First-principles data

trigonal CaAl2C2 (P-3m1), -2.4% equibiaxial strain in (0001) / GGA-PBEsol / atomic volume 12.3 Å3/atom